First-principles data

compound	space group	system	functional	remark	result
AcRhH6	R-3m	-2% biaxial strain in the (0001) plane	PBEsol+SOC	-	strain energy per atom 3.861 meV/atom; average in-plane stress (tensile positive) -3.078 GPa
Ba₂ZrNbO₆	Fm3̄m	-	LAK	-	DOS within ~0.2 eV of E_F 0.227 states/eV per atom
CdHgZn₅Te₇	R3m	-	CAM-B3LYP	-	calculated minimum direct band gap 3.597 eV
BaPtAu₄	Cmmm	-	hybrid DFT (HSE06)	-	enthalpy of formation -0.51 eV atom⁻¹
BaMgTl₂Cl₆	R3̄	-	DFT (r2SCAN)	-	D_calc 4.216 g/cm³; avg. NN distance r_NN 2.711 Å; a-axis lattice constant 7.808 Å; c lattice constant 17.53 Å; Ba-site bond length averaged over the 6 nearest neighbours 3.044 Å
LuCoC₂	Amm2	[001]–[010] shear strain: +1.5%	HSE12	-	strain energy per atom 1.331 meV/atom; τ_shear 2.512 GPa
Zr₃Ga	P6₃/mmc	-	hybrid DFT (HSE06)	-	V/N 20.7 Å³ per atom
ScIn₃Te₆	R3	-	WC	doubtful: it includes the strain energy of another functional's geometry	enthalpy of formation -0.43 eV atom⁻¹
ordered Hf₀.₅Zr₀.₅PtGa₂	Amm2	-	DFT-PBEsol	-	V/N 16.4 Å³ per atom
CuSnSeS₂	C2/m	same cell size and shape as PdSnSeS₂	DFT (LDA)	-	DOS within ~0.2 eV of E_F 0.436 states/eV per atom
InAl₂P₂As	I4̄m2	-2.4% [110] uniaxial strain	HSEsol	-	calculated E_g 1.86 eV
TaV2SiC4	P3m1	-	PET-OMat-S (machine-learned potential)	without LO-TO splitting	highest-frequency Γ mode without LO–TO splitting 729 cm-1
Heusler ScCu₂Al	-	-	DFT-PBEsol	-	V/N 14.4 Å³ per atom
In₂ScAlAs₄	R3m	-	PET-OMAD-S (machine-learned potential)	-	elastic constant C44 8.10 GPa; ν_VRH 0.378; aggregate compressional wave velocity V_P 4.094 km/s; transverse wave speed c_T in a polycrystalline solid 1.815 km/s; θ_D^el 204.1 K
Na₂LiTaS₄	P4̄2m	-	DSH+SOC	-	calculated E_g 6.31 eV
CdN₂	P6/mmm	-	DFT-PBEsol	-	frequency of the lowest Γ-point optical mode (negative values denote imaginary frequencies) 43.41 cm-1